According to RPBE, Hf at the Σ3 (112)[1-10] symmetric tilt grain boundary in fcc Cu (one solute atom per 0.63 nm²) (remark: the same calculation in r2SCAN missed its lab check) has a segregation energy from a substitutional site in bulk Cu (negative if bound) (most stable site) of -0.46 eV.